Computed values

* InGaZnO<sub>4</sub> (amorphous, bare surface), N atom (bonded to H and 2 Si, and to Ga of the surface; donating an H bond to O) of intact adsorbed SiMe3(NHSiMe3), coverage = 0.86/nm2: r2SCAN ΔSCF on r2SCAN+rVV10 geometries (remark: not checked against measurements; one small patch, and a learned potential made the glass; a bond of the surface opens) core-level N 1s binding-energy shift (relative to N bonded to H and 2 Si in gaseous SiMe3(NHSiMe3)) 1.48 eV, initial-state part of the N 1s shift (relative to N bonded to H and 2 Si in gaseous SiMe3(NHSiMe3)) 3.00 eV, final-state (screening) part of the N 1s shift (relative to N bonded to H and 2 Si in gaseous SiMe3(NHSiMe3)) -1.52 eV